Computed values

formula  space group  system  functional  remark  result
trigonal Ta2N  P-31m, no. 162  Ru_N center, lowest-energy inequivalent site  RPBE on r2SCAN geometries  not checked against measurements  Ru impurity formation energy, referenced to bulk Ru and N2 6.49 eV
a-InGaZnO4 model prepared by cooling at 3 K/ps  -  Ga atom (bonded to 4 O; 3.13 Å from the defect) at an O vacancy holding one H (charge -1; as H on metal; the missing O was bonded to 2 In and 1 Zn; nearest metals Zn at 1.4 Å, Ga at 1.5 Å, In at 2.4 Å, Zn at 2.9 Å and Zn at 3.5 Å)  LAK on r2SCAN geometries  such values missed their lab check; a learned potential made the glass; metals trap two of the electrons, and in HSE06 such forms are almost never as stable as charge +1  ⁷¹Ga NMR quadrupolar coupling parameter C_Q -12.6 MHz
diamond cubic Si  Fd-3m, no. 227  Zn_i center, charge state +1, 1 unpaired electron, free-carrier scattering neglected, defect concentration 1 × 10²⁰ cm⁻³  r2SCAN + T-matrix and Boltzmann transport  this method missed its lab check on dopants that give free carriers; leaves out scattering by the defect's spin or reorientation  lattice thermal conductivity at 300 K with defect scattering from force-constant changes only (defect mass neglected) 128 W/mK
the aqueous cleavage of the Sn-O bond of Sn(CH3)(OH)2-OSn(OH)2CH3 (a cluster model of a tin-oxo resist) by two HF  -  3 further explicit waters, etchant at 1 mol/L, its parts already together, a path on which the metal first binds the new group  ωB97M-V/SMD//B3LYP-D4  this method missed its lab check; the metal has fewer neighbors than in many solids, so may react far more easily than its film; the metal may hold too few waters; ωB97M-V's barriers on metals are below measured ones; forms with a further bridge, which can be much lower, were left out  gas-phase electronic energy term in the Gibbs free energy barrier ΔG‡ at 25 °C 63.8 kJ mol⁻¹; solvation part of ΔG_act (continuum model, T = 25 °C) -15.3 kJ mol⁻¹; zero-point correction to the Gibbs free energy barrier at 25 °C -8.1 kJ mol⁻¹; thermal enthalpy part of the Gibbs energy barrier at 25 °C 1.6 kJ mol⁻¹; entropy term (-TΔS) of the free energy barrier at 25 °C -6.7 kJ mol⁻¹
amorphous oxide of In and Ga in the atomic ratio 2:1  -  In atom (bonded to 7 O; 2.70 Å from the defect) at interstitial H (charge +1; as a hydroxyl; nearest metals In at 2.4 Å, In at 2.6 Å, In at 2.7 Å, In at 2.7 Å and Ga at 2.9 Å)  LAK on r2SCAN geometries  such values missed their lab check, which had only other elements; a learned potential made the glass; the sign means little, as η is near 1  ¹¹⁵In quadrupole coupling C_Q (eQV_zz/h) -255 MHz
bond-breaking step that turns adsorbed NH2 into adsorbed NH plus hydrogen adatom on Al/Co-terminated CoAl(110)  -  -  RPBE//rev-vdW-DF2  not checked against measurements  reaction energy relative to isolated adsorbed species, without coadsorbate interactions -0.46 eV
Si(CH3)3–OSiH3 + H3PO4·H3O⁺ (aqueous Si–O cleavage, low-k OSG cluster model)  -  reactants plus 3 explicit H2O, preformed etchant complex conc. 1 M, direct non-adduct route  ωB97M-V/C-PCM//B3LYP-D4  this method missed its lab check  maximum Gibbs energy rise from the reactants or any minimum to a later transition state at 25 °C 85.8 kJ mol⁻¹; decadic logarithm of the Eyring–Polanyi rate per bond in s⁻¹ at 25 °C with the pre-formed etchant complex at 1 mol dm⁻³ -2.2
hydrolysis of the Si-Si bond in Si(OH)3-SiH3 (a cluster model of silicon) in aqueous solution  -  +2 explicit H2O, pure H2O, associative  PBE0-D3(BJ)/SMD//B3LYP-D4  this method missed its lab check  maximum Gibbs energy rise from the reactants or any minimum to a later transition state at 25 °C 94.1 kJ mol⁻¹; decadic logarithm of the Eyring–Polanyi rate per bond in s⁻¹ at 25 °C in neat water -3.7
reaction Al(CH3CH(CH2)CH3)(CH2CHCH2)* → Al(CH2CHCH2)* + CH3CH(CH2)CH3* on Al/Rh-terminated RhAl(110)  -  -  rev-vdW-DF2  this method puts whole depositions too far uphill  reaction energy relative to isolated adsorbed species, without coadsorbate interactions 0.47 eV
gas-phase reaction CH3CHO → CH3CO + H  -  -  ωB97M-V//PBE0-D3(BJ)  not checked against measurements  molar enthalpy of reaction at 298 K 371.5 kJ mol⁻¹
the gas-phase dissociation TaI5 → TaI4 + I  -  -  ωB97M-V//ωB97X-D3(BJ)  not checked against measurements  bond strength (BDE, 0 K) 1.67 eV
a single Mo adatom at a close-packed step, with Ni in every second site of its edge, of Mo(110)  -  -  transition-state theory on RPBE with PBEsol's prefactor  the same calculation in r2SCAN+rVV10 missed its lab check on barriers; the adatom is metastable, as it's lower once it enters or rearranges the surface; the added element's arrangement is assumed  edge-diffusion jump rate per path along the base of the step at 25 °C 15 s⁻¹; edge-diffusion jump rate per path along the base of the step at 100 °C 2900 s⁻¹; edge-diffusion jump rate per path along the base of the step at 250 °C 1.1e+06 s⁻¹; edge-diffusion jump rate per path along the base of the step at 400 °C 3.2e+07 s⁻¹